Calculated properties

At the optB86b-vdW on r2SCAN geometries level, dissolved Cr in Ni3Si [Pm-3m] (rich limits set by the pure elements or spontaneous vacancies, ignoring other compounds) (remark: the same calculation in r2SCAN missed its lab check; this route is in doubt) shows a Q (V_Ni mechanism, equilibrium, Ni-rich, from the most stable site) of 3.10 eV and a Si-rich equilibrium activation enthalpy of diffusion via V_Ni, with its most stable site as the zero of energy of 1.88 eV.